DFT results

Compound  System  Functional  Remark  Shortest Si–C distance between the molecule and an inhibitor (Si in the molecule, C in the inhibitor) [Å]  z(Si, precursor) − z(top heavy atom, undisturbed layer) [Å]  net QTAIM (Bader) charge of the adsorbed species [e]
bare (110) face of tungsten  SiH3(NSi2H6) adsorbed on a full inhibitor layer of aniline (bound by aniline → C6H6N* + ½ H2; 2.7 per nm²), A = 1.48 nm² per cell  r2SCAN+rVV10  it binds more strongly between the inhibitors  3.47  -0.1  -0.02